| compound | space group | case | theory | remark | result |
|---|---|---|---|---|---|
| monoclinic CoCuTe4 | P21/c, No. 14 | biaxially strained by -1.5% in the (001) plane | PET-OMAD-S (machine-learned potential) | - | strain energy 4.093 meV/atom; mean in-plane stress (negative in compression) -2.037 GPa |
| Zn3PSb | Pmm2 | -2.4% biaxial strain in the (001) plane | MACE-MPA-0 (machine-learned potential) | - | strain energy 4.202 meV/atom; mean in-plane stress (negative in compression) -1.292 GPa |
| rhombohedral La4Zr3O12 | R-3, No. 148 | biaxially strained by +0.8% in the (10-10) plane | PET-MAD-S 1.6 (machine-learned potential) | - | strain energy 1.209 meV/atom; mean in-plane stress (negative in compression) 1.749 GPa |
| MoS2 | - | sheet, -0.8% uniaxial strain in its plane, at right angles to a shortest lattice vector | DFT (PBE) | - | strain energy 0.835 meV/atom; uniaxial stress (tension positive) -1.010 N/m |
| trigonal Ir2TlPb2 | P-3m1, No. 164 | uniaxially strained by +1.2% along [0001] | DFT (PBE) | doubtful: it includes the strain energy of another functional's geometry | strain energy -3.265 meV/atom |
| triclinic cesium strontium chloride | P1, No. 1 | +1.5% shear deformation between [100] and [010] | DFT (PBE) | - | strain energy 0.167 meV/atom; shear component of the stress tensor 0.092 GPa |
| ZrTiSe4 | - | two-dimensional crystal, strained +2% along both in-plane axes | DFT (PBEsol) | doubtful | strain energy 6.449 meV/atom |
| monoclinic InAl5N6 | Cm, No. 8 | biaxially strained by -1.2% in the (100) plane | DFT (r2SCAN) | - | strain energy 3.956 meV/atom; mean in-plane stress (negative in compression) -4.576 GPa |
| rhombohedral GeSi3 | R3m, No. 160 | biaxially strained by +0.75% in the (0001) plane | SevenNet-l3i5 (machine-learned potential) | - | strain energy 1.273 meV/atom; mean in-plane stress (negative in compression) 1.271 GPa |
| HfTa3C4 | C2/m | +2% biaxial strain in the (100) plane | PET-OMat-S (machine-learned potential) | - | strain energy 15.20 meV/atom; mean in-plane stress (negative in compression) 10.30 GPa |
| ZrMoN2 | R-3m | -0.75% biaxial strain in the (10-10) plane | PET-OMat-S (machine-learned potential) | - | strain energy 1.082 meV/atom; mean in-plane stress (negative in compression) -2.075 GPa |
| Sn2S3Se | - | sheet, +6% uniaxial strain along a shortest lattice vector, other dimensions held | DFT (LDA) | - | strain energy 28.75 meV/atom; uniaxial stress (tension positive) 3.653 N/m |
| trigonal Al3AsSb2 | P3m1, No. 156 | biaxially strained by +3% in the (11-20) plane | DFT (r2SCAN) | doubtful: it includes the strain energy of another functional's geometry | strain energy 30.32 meV/atom |
| orthorhombic Mg3ZnO4 | Cmmm, No. 65 | uniaxially strained by -2.4% along [010] | rigid-ion Morse (force field) | - | strain energy 4.605 meV/atom; uniaxial normal stress (compression negative) -6.834 GPa |
| monoclinic hafnium dioxide | C2/m, No. 12 | biaxially strained by +0.8% in the (100) plane | PET-OMAD-S (machine-learned potential) | - | strain energy 1.592 meV/atom; mean in-plane stress (negative in compression) 2.202 GPa |
| hexagonal In4O4SeS | P-6m2, No. 187 | biaxially strained by +0.5% in the (0001) plane | DFT (r2SCAN) | - | strain energy 0.536 meV/atom; mean in-plane stress (negative in compression) 1.066 GPa |